When the [TeO2F2]²⁻ anion in water (disphenoidal, singlet) is calculated with B3LYP-D4/C-PCM with no outer waters, the bond length from Te to F is 2.161 Å and the bond length from Te to oxo is 1.873 Å.